formula & symmetry & case & theory & remark & substitution energy [eV] \\
\hline
Ag$_{2}$Cu & P4/nmm & Pt replacing Ag (13-fold site), 1 in every 16 substituted & DFT-r2SCAN & - & -0.50 \\
InTe & Fm-3m & Ta replacing In, 1 in every 16 substituted & optB86b-vdW & doubtful: it includes the strain energy of another functional's geometry & 0.86 \\
AgInSrZn$_{2}$ & C2 & Pd replacing Ag, 1 in every 5 substituted & PET-MAD-S 1.6 (machine-learned potential) & - & -0.85 \\
Heusler Co$_{2}$GaMn & Fm-3m & Bi replacing Co, 1 in every 16 substituted & PET-OMat-S (machine-learned potential) & - & 3.72 \\
Ba2CuO3 & Immm & Ce substituting for Ba, 1 in 10 & SG4 & doubtful: it includes the strain energy of another functional's geometry & -2.15 \\
Se$_{4}$SnTl$_{2}$Zn & I-42m & Bi replacing Zn, 1 in every 4 substituted & OFR2 & doubtful: it includes the strain energy of another functional's geometry & 1.82 \\
Ga$_{4}$IrRu$_{2}$Sr & R-3m & Pt replacing Ir, 1 in every 4 substituted & PET-OMat-S (machine-learned potential) & - & -0.38 \\
HgTe$_{6}$Zn$_{5}$ & R3 & Br replacing Te (site 2 of 4), 1 in every 12 substituted & PBEsol+D3 & doubtful & 0.68 \\